amorphous InGaZnO4, O atom (neighbours Zn at 2.03 Å (which has 5 O), In at 2.16 Å (5 O), Zn at 2.17 Å (5 O), In at 2.27 Å (5 O); 2.69 Å from the defect) at interstitial H (charge -1; as H on metal; nearest metals In at 1.9 Å, In at 2.0 Å, Zn at 3.3 Å, Zn at 3.3 Å and Ga at 3.3 Å) by DFT-r2SCAN (remark: not checked against measurements; a learned potential made the glass; usually not the lowest form at this charge; without the cell's charged background, about 0.2 eV higher per unit of positive charge; with the core hole its sign may differ) → O 1s binding energy shift in the initial-state approximation, relative to the O mean in the pristine film -0.52 eV, ΔEB(O 1s, initial state) with respect to the same site in the defect-free cell -0.81 eV